DFT results

Q: What does r2SCAN give for the Pt-Zn compound PtZn2 (#63)?
A: The states at Fermi level with spin-orbit coupling is 0.22 per eV per atom and the cohesive energy with spin-orbit coupling is 3.17 eV/atom.

Task: estimate the r2SCAN+rVV10 result for BrI6Nb3S (#156).
Answer: distance to the next valence band 0.00 eV

Q: What does r2SCAN give for GaCr3HfSe8 (R3m)?
A: The sizes of spin moments (with spin-orbit coupling, Cr) is 2.89 μB.

Task: estimate the HSE06 result for MgPtF6 (C2/m).
Answer: calculated band gap 4.6 eV